{"formula": "NaLaOSe", "sg": "R3m", "xc": "r2SCAN meta-GGA", "mean electron effective mass [m_e]": 0.51}